Simulation summary

## Na4NiIn3O8 (space group R-3m)
r2SCAN+U results
Js: 0.062 T
spin polarization at EF: 100 %

## Mg4Co7As6 (space group Im-3m)
r2SCAN meta-GGA results
Js: 0.015 T
spin polarization at EF: 10 %

## YbAgMo2O8 (space group I-4)
r2SCAN meta-GGA results
Js: 0.077 T

## C8H16HgMnN12S8 (space group I-4)
r2SCAN+rVV10 results
Js: 0.097 T